First-principles data

With PBEsol, we obtain for the step along [1-12] on the (110) surface of Cu (Fm-3m) (unreconstructed, one layer high) (remark: the same calculation in r2SCAN+rVV10 missed its lab check; not converged with the slab's thickness or the k-mesh; sensitive to numerical error, as the lowest step costs so little) a step energy anisotropy β(this step)/β(step ∥ [1-10]) of 22.92.

Calculations on the non-close-packed step running along [11-2] on the (111) surface of Ir (Fm-3m, No. 225) (1 ML high, unreconstructed) with r2SCAN+rVV10 on rescaled PBEsol geometries (remark: this method missed its lab check) yield a step energy per unit length relative to that of the close-packed B step (triangular microfacet), as a ratio of 1.26 and an isolated-ledge energy per unit length extrapolated from vicinal surfaces with 5.4–13.6 Å wide terraces of 292.3 meV/Å.

With r2SCAN+rVV10 on rescaled PBEsol geometries, we obtain for the step edge parallel to [010] between (100) terraces of Al (Fm-3m, No. 225) (1 ML high, unreconstructed) (remark: this method missed its lab check; not converged with the slab's thickness or the k-mesh) a step energy anisotropy β(this step)/β(step ∥ [011]) of 1.29 and an isolated-ledge energy per unit length extrapolated from vicinal surfaces with 6.0–14.1 Å wide terraces of 69.2 meV/Å.

Calculations on the step edge parallel to [0-11] (vicinal tilt toward (100)) between (211) terraces of Mo (Im-3m, No. 229) (1 ML high, unreconstructed) with r2SCAN+rVV10 on rescaled PBEsol geometries (remark: this method missed its lab check; not converged with the slab's thickness or the k-mesh; depends on the convention for the terraces' area, here their perpendicular projection) yield a step energy anisotropy β(this step)/β(step ∥ [-111]) of 1.45.